1. VWMoRu in F-43m: DFT-PBEsol density of states within about 0.4 eV of the Fermi level 1.002 states/eV per atom
2. FeCo4Ni3B4 in Amm2, copper at the nickel position (next to 4 B, 6 Co, 1 Fe and 4 Ni), 1 in 9: DFT-r2SCAN density of states within about 0.4 eV of the Fermi level 0.600 states/eV per atom, spin polarisation near the Fermi level -52.06 %, net spin moment of the cell 24.79 μB, largest spin moment on one atom 2.703 μB
3. La3Ir2 in R-3: DFT-r2SCAN density of states within about 0.4 eV of the Fermi level 0.779 states/eV per atom
4. TiCoSn in P6_3/mmc: DFT-PBEsol density of states within about 0.4 eV of the Fermi level 0.884 states/eV per atom
5. Pd3AuTe8 in C2/m, neutral tellurium vacancy (site 3 of 3), 36-atom cell: rev-vdW-DF2 density of states within about 0.4 eV of the Fermi level 0.494 states/eV per atom
6. In2SnBi2 in C2/m, magnesium at the indium position (2-fold site), 1 in 12: optB88-vdW (remark: doubtful) density of states within about 0.4 eV of the Fermi level 0.460 states/eV per atom
7. CdI2-type HfTe2, lead at the hafnium position, 1 in 9: rVV10 density of states within about 0.4 eV of the Fermi level 0.350 states/eV per atom
8. HfIrRh2 in P4/mmm, neutral hafnium vacancy, 32-atom cell: r²SCAN+D3(BJ)-ATM density of states within about 0.4 eV of the Fermi level 0.870 states/eV per atom
9. Fe5W3B8 in C2: DFT-r2SCAN density of states within about 0.4 eV of the Fermi level 0.424 states/eV per atom, spin polarisation near the Fermi level -16.39 %, largest spin moment on one atom 2.405 μB, energy of mixing from WB and FeB in the I41/amd structure 52.55 meV/atom
10. LiBC in P-6m2: DFT-HSE06 density of states within about 0.4 eV of the Fermi level 0.028 states/eV per atom, shear modulus (Hill average) 123.5 GPa, Young's modulus (Hill average) 294.9 GPa, elastic constant C11 677.5 GPa, elastic constant C12 102.2 GPa, elastic constant C13 -14.45 GPa
11. Sr2SnGe2 in P4/mbm, neutral tin vacancy, 30-atom cell: SOGGA density of states within about 0.4 eV of the Fermi level 0.526 states/eV per atom
12. Ir7Zn in Fm-3m: r²SCAN+SOC (remark: doubtful) density of states within about 0.4 eV of the Fermi level 0.803 states/eV per atom
13. ZrI2Cl in Ama2, Ta substituting for Zr, 1 in 8: optB88-vdW (remark: doubtful) density of states within about 0.4 eV of the Fermi level 0.610 states/eV per atom
14. Ta2SnSe4 in Cm: DFT-PBEsol density of states within about 0.4 eV of the Fermi level 0.324 states/eV per atom
15. delafossite PdCoO2 in R-3m, tungsten at the cobalt position, 25% W: DFT-r2SCAN density of states within about 0.4 eV of the Fermi level 0.536 states/eV per atom
16. YPt3P in Pm: rev-vdW-DF2 density of states within about 0.4 eV of the Fermi level 0.474 states/eV per atom
17. SrRh6GeAs3 in P-6m2, neutral arsenic-on-rhodium antisite (12-fold site), 33-atom cell: DFT-r2SCAN density of states within about 0.4 eV of the Fermi level 0.452 states/eV per atom
18. LaAu10Ag2 in P-1, neutral H interstitial, 26-atom cell: vdW-DF2 density of states within about 0.4 eV of the Fermi level 0.310 states/eV per atom
19. CsAgCl3 in I4/mmm, rubidium at the cesium position, 1 in 6: r²SCAN+SOC density of states within about 0.4 eV of the Fermi level 0.221 states/eV per atom
20. Mn2V3O8 in C2/m: r²SCAN+rVV10 density of states within about 0.4 eV of the Fermi level 0.297 states/eV per atom, spin polarisation near the Fermi level 98.19 %, largest spin moment on one atom 4.232 μB
21. Ba2AuSb in P4/mmm, strontium at the barium position, 25% Sr: DFT (LDA) density of states within about 0.4 eV of the Fermi level 0.386 states/eV per atom
22. Nb2VW in P4/mmm: DFT-HSE06 (remark: not the ground state; doubtful) density of states within about 0.4 eV of the Fermi level 1.064 states/eV per atom
23. Y4Ni3Ga in Pmm2: AM05 density of states within about 0.4 eV of the Fermi level 0.798 states/eV per atom
24. MnPt12In3 in P4/mmm, neutral indium vacancy (site 2 of 2), 32-atom cell: DFT-PBEsol density of states within about 0.4 eV of the Fermi level 0.781 states/eV per atom, spin polarisation near the Fermi level 9.79 %, net spin moment of the cell 7.793 μB, largest spin moment on one atom 3.793 μB